Simulation summary

DFT-r2SCAN gives an O atom (bonded to 2 In and 1 Ga; to 2 In, 1 Ga and 1 Zn without the defect; 3.73 Å from the defect) at interstitial H (charge +1; as a hydroxyl; nearest metals In at 2.8 Å, Zn at 2.9 Å, In at 3.0 Å, Zn at 3.0 Å and In at 3.1 Å) in low-density non-crystalline InGaZnO4 (mass density 5.24 g/cm³) (remark: such values missed their lab check; a learned potential made the glass; includes a lasting rearrangement of the glass) a NQCC C_Q for ¹⁷O of 5.21 MHz and a quadrupolar asymmetry of 0.45.